Computed values

BaMgAgGa (No. 160) (+2.4% strain applied along the [0001] axis) was studied in LDA, where its density of states within about 0.2 eV of the Fermi level equals 0.643 states/eV per atom and its mean Fermi velocity equals 3.708 10⁵ m/s. Within TPSS, Heusler MnRh2Si is found to have a density of states within about 0.2 eV of the Fermi level of 0.460 states/eV per atom, a mean Fermi velocity of 4.111 10⁵ m/s, a spin polarisation near the Fermi level of 19.08 % and a largest spin moment on one atom of 3.625 μB. Pt2NiTi3 (R3m) was studied in PBEsol, where its density of states within about 0.2 eV of the Fermi level equals 1.060 states/eV per atom. Within PBEsol, Na2Hg2CaBi2 (No. 166) ((0001) biaxial strain, ε = -1%) is found to have a density of states within about 0.2 eV of the Fermi level of 0.360 states/eV per atom, an energy relative to the unstrained cell of 1.333 meV/atom and a mean in-plane stress, positive in tension of -0.658 GPa. Co5Al (No. 123) (keeping the Pt5Al lattice) was studied in HISS, where its density of states within about 0.2 eV of the Fermi level equals 0.147 states/eV per atom, its spin polarisation near the Fermi level equals 81.23 % and its largest spin moment on one atom equals 2.406 μB. CaNiSi2 (No. 194) was studied in TM, where its density of states within about 0.2 eV of the Fermi level equals 0.317 states/eV per atom and its energy relative to the Cmcm structure equals 9.36 meV/atom. Within LDA, CaFe2C2 (No. 139) (under 4 GPa) is found to have a density of states within about 0.2 eV of the Fermi level of 0.536 states/eV per atom. Within r²SCAN, rock-salt HgTe (Fm-3m) (at 3 GPa) is found to have a density of states within about 0.2 eV of the Fermi level of 0.541 states/eV per atom and a mean Fermi velocity of 8.357 10⁵ m/s. Within LDA, A15 Cr3Ir (+3% (001) biaxial strain, out-of-plane dimension fixed) is found to have a density of states within about 0.2 eV of the Fermi level of 1.621 states/eV per atom. Within PBEsol, Zr2Pt6B (Fm-3m) (on the lattice of V2Pt6B) is found to have a density of states within about 0.2 eV of the Fermi level of 1.091 states/eV per atom, an elastic constant C11 of 397.3 GPa, an elastic constant C12 of 314.5 GPa and an elastic constant C44 of -323.5 GPa. Measurements on unstrained MnCo2Ge (Fm-3m) find an ordered moment of 3.61 μB (for Mn, spin moment, neutron scattering). L21 MnCo2Ge (+3% (001) biaxial strain, out-of-plane dimension fixed) was studied in r²SCAN, where its density of states within about 0.2 eV of the Fermi level equals 0.388 states/eV per atom, its mean Fermi velocity equals 4.814 10⁵ m/s, its spin polarisation near the Fermi level equals 56.47 %, its largest spin moment on one atom equals 3.351 μB, its orbital moment of the most magnetic element equals 0.012 μB and its energy relative to the unstrained cell equals 27.62 meV/atom. Within PBEsol, Ti2CrCoPt2Al2 (No. 47) is found to have a density of states within about 0.2 eV of the Fermi level of 0.453 states/eV per atom, a spin polarisation near the Fermi level of 13.76 % and a largest spin moment on one atom of 0.731 μB. SrPdZnAsSb (P4/nmm) was studied in MS-B86bl, where its density of states within about 0.2 eV of the Fermi level equals 0.486 states/eV per atom. PdNiInSn (No. 99) (keeping the PdNiInBi lattice) was studied in LDA, where its density of states within about 0.2 eV of the Fermi level equals 0.426 states/eV per atom and its mean Fermi velocity equals 6.381 10⁵ m/s. PtCuAsO (No. 129) was studied in LDA (remark: doubtful), where its density of states within about 0.2 eV of the Fermi level equals 0.488 states/eV per atom. Co4Pt5Cu (No. 123) ((001) biaxial strain, ε = +1%) was studied in HISS, where its density of states within about 0.2 eV of the Fermi level equals 0.326 states/eV per atom, its spin polarisation near the Fermi level equals -35.64 % and its largest spin moment on one atom equals 2.461 μB.